Crystal; Case; Functional; Remark; Result
regular Si atom (as a self-trapping site) near the interface of SiO2 on the polar faces of 4H-SiC; 4H-SiC(0001̄)/a-SiO₂, C face, interface 2, 5.3 Å into a-SiO₂, site coordinated by 4 O; TASK; "one site in one model; shallow levels aren't counted"; equilibrium defect charge for any Fermi-level position in the band gap of 4H-SiC 0.00 e
a-InGaZnO (In:Ga:Zn = 3:2:1); "In atom (bonded to 6 O; 3.53 Å from the defect) at an O vacancy holding two H (charge 0; as two H on metals; the missing O was bonded to 1 In and 2 Ga; nearest metals Ga at 2.1 Å, In at 2.1 Å, Ga at 2.4 Å, Ga at 3.2 Å and In at 3.7 Å)"; LAK on r2SCAN geometries; "such values missed their lab check, which had only other elements; a learned potential made the glass; the sign means little, as η is near 1"; C_Q (e²qQ/h) of ¹¹⁵In -120 MHz